r2SCAN+rVV10 predicts that an antiparallel bilayer of Bi2SeTe2 midway between AbCaB CbAcB and AbCaB AcBaC stacking (stacking sequence read from the bottom up, capital letters denote anions) (remark: not checked against measurements) has an energy relative to AbCaB CbAcB stacking of 25.59 meV per unit cell and a vertical distance between the nearest atomic planes of adjacent layers of 3.327 Å.